Computed values

Crystal & Symmetry & System & Method & Remark & Work function Φ [eV] \\
\hline
Co5CuGa4 & P4/mmm & (110) surface, 6.0 Å film & HSE06 & doubtful & 4.40 \\
Ru$_2$RhAl$_3$ & No. 164 & (10-10) surface, slab thickness = 18.2 Å & mBEEF & - & 4.53 \\
LaCu2P2 & P4/nmm & (100) surface, 4.2 Å film & r²SCAN & - & 4.09 \\
BaScAu & P4/nmm & (100) surface, 9.6 Å film & r²SCAN & - & 2.47 \\
Co$_2$PdNi$_3$ & No. 12 & (010) surface, slab thickness = 11.4 Å & PBEsol & - & 4.54 \\
FeZn & P4/mmm & (110) surface, 8.9 Å film & HSE06 & doubtful: the cells may be in different spin or electronic states, so their differences needn't come from the stated change & 4.14 \\
AuSn3Sb & P21/c & (001) surface, 12.0 Å film & r²SCAN & - & 4.11 \\
NiCu2Al & R3m & (11-20) surface, 7.9 Å film & r²SCAN & - & 4.26 \\
Pd5Ge & C2/m & (110) surface, 13.3 Å film & HISS & - & 5.04 \\
Au$_8$ZnAl$_2$ & No. 2 & (001) surface, slab thickness = 19.8 Å & HSE06 & doubtful: the cells may differ in a second way, such as a distortion that only some of them made, so their differences needn't come from the stated change & 4.88 \\
NiAgZn4 & - & (100) film, about 13 Å thick ({001} on the underlying tetragonal axes), with Cd for the outermost Zn & PBEsol & - & 3.91 \\
Y$_2$NiZn & No. 225 & (110) surface, slab thickness = 9.7 Å & HSE06 & - & 3.37 \\